Formula, Symmetry, System, Functional, Result, observed
InAl2P3, I-4m2, +2% biaxial strain in the (001) plane, GFN1-xTB (tight binding), strain energy 4.812 meV per atom; mean in-plane stress (negative in compression) 1.634 GPa, -
SrReF6, "R-3, no. 148", -, DFT (PBEsol), lowest zone-centre optic mode frequency (negative when imaginary) 21.36 cm^-1, -
SrSc2ZrO6, "P-3m1, no. 164", -, DFT (PBEsol), electron band mass 1.08 m_0, -
h-BN, P63/mmc, "+3.6% uniaxial strain along [1-100], other dimensions held", mTASK, calculated VBM–CBM gap 6.07 eV, "unstrained BN (hexagonal, P63/mmc): band gap = 6.4 eV (approximate)"
Nb2V3Fe, "R-3m, no. 166", -3% (0001) biaxial strain, r2SCAN meta-GGA, unit-cell edge length a 4.871 angstrom; cell length c 12.31 angstrom; density ρ 7.767 g/cm3; mean nearest-neighbour (NN) spacing 2.584 angstrom; shortest Fe nearest-neighbour distance 2.488 angstrom; maximum distance from Fe to its first-shell neighbors 2.488 angstrom, -
InRhTe2, R-3m, on the lattice of AuRhTe2, HSE12s, calculated VBM–CBM gap 0.00 eV, -
Zn8SeTe7, P-4m2, -, r2SCAN meta-GGA, density ρ 5.582 g/cm3; mean nearest-neighbour (NN) spacing 2.591 angstrom; unit-cell edge length a 8.576 angstrom; cell length c 6.048 angstrom; mean bond length between the Zn site and its 4 nearest neighbours 2.624 angstrom, -
Ti2Pb, "Cmcm, no. 63", -, r2SCAN+SOC, mean atomic volume 19.0 A^3/atom, -